Computed values

Q: What does r²SCAN+rVV10 give for a single Co adatom on 1 ML pseudomorphic Co/Cu(100) (remark: not checked against measurements; the added element's arrangement is assumed)?
A: The hopping diffusion barrier E_hop along the lowest-barrier direction is 0.716 eV and the exchange diffusion barrier with a surface atom is 1.038 eV.